GGA-PBEsol predicts that Cl in an interstitial site at the mixed dislocation with b = (1/2)⟨111⟩ and a 71° angle between line and Burgers vector in Ta (space group Im$\bar{3}$m) (Burgers vector 1/2⟨111⟩, line along ⟨111⟩, glide plane (110), one defect per 8.5 Å of line) has a d$_{NN}$(Cl) at the dislocation core of 2.36 Å, a Löwdin Q(Cl), core site of 0.34 e, a distance r from the core center, most stable site of 1.5 Å and an excess Voronoi volume of its most stable site in the clean dislocation core of 4.2 %.